Calculated properties

Task: estimate the HSEsol result for a (0001)-oriented surface of rhombohedral Se$_{3}$Sn$_{2}$ [R$\bar{3}$c] (9.7 Å film).
Answer: calculated energy band gap 0.00 eV

Q: What does DFT-HSE06 give for the (010) surface of La2AgSi [P21/m] (6.6 Å film)?
A: The calculated energy band gap is 0.00 eV.

Q: What does PBE0 give for rhombohedral ordered RuSi$_{0.75}$Ge$_{0.25}$ [R3]?
A: The calculated energy band gap is 1.34 eV.

Task: estimate the HISS result for a (11$\bar{2}$0)-oriented surface of rhombohedral Ag$_{5}$Al$_{3}$ [R3m] (4.4 Å film).
Answer: calculated energy band gap 0.00 eV

Q: What does DFT-HSE06 give for a (010)-oriented surface of monoclinic LaPd$_{2}$Sn$_{2}$ [C2/m] (3.4 Å film)?
A: The calculated energy band gap is 0.00 eV.

Q: What does DFT-HSE06 give for a (110) slab of Co$_{2}$ScTi (about 8 Å thick, with Mg for the outermost Sc)?
A: The calculated energy band gap is 0.00 eV.

Task: estimate the HSE12s result for a (001)-oriented surface of tetragonal OZr$_{2}$ [P4$_{2}$/mnm] (8.1 Å film).
Answer: calculated energy band gap 0.00 eV

Task: estimate the DFT-PBEsol result for a (100)-oriented surface of tetragonal Ge$_{3}$Ru$_{4}$V [I4/mmm] (8.4 Å film).
Answer: calculated energy band gap 0.00 eV